According to DFT (PBEsol), NaLi4ReO6 in #5 has a mixing energy relative to Na5ReO6 and Li5ReO6 in the C2/m structure of 21.53 meV/atom.